Calculated properties

free-standing HfO<sub>2</sub> slab (parent phase: tetragonal P42/nmc, orientation: (112), cation layers: 8), hkl in the 3.6 × 3.6 × 5.2 Å cell setting, NH-for-O substitution at 1 per 36 Å² on each face
functional: PBEsol on r²SCAN+rVV10 geometries
remark: not checked against measurements
energy of the uncleaved crystal above the bulk monoclinic phase (space group P21/c): 134.8 meV per cation

slab model of the orthorhombic Pca21 ZrO<sub>2</sub> (111) surface (free-standing, 5 cation layers), polar axis along c, 2 O per surface replaced by 2 F each, per 46 Å² cell
functional: r²SCAN+rVV10
remark: not checked against measurements
energy of the uncleaved crystal above the bulk monoclinic phase (space group P21/c): 34.8 meV per cation

a free-standing (001) film of 6 cation layers cut from polar orthorhombic (Pca21) Hf0.5Zr0.5O2, polar axis c, Hf and Zr in alternate planes, with 2 × (O added as a peroxide) on each face per 26 Å² cell, faces named by its polarization as cut
functional: r²SCAN+rVV10
remark: not checked against measurements
energy of the uncleaved crystal above the bulk monoclinic phase (space group P21/c): 39.3 meV per cation